Q: What does DFT-r2SCAN give for intermetallic MoNi$_{12}$In$_{3}$ (space group P4/mmm, #123)?
A: The magnetic moment on the molybdenum atom is -0.04 μ_B.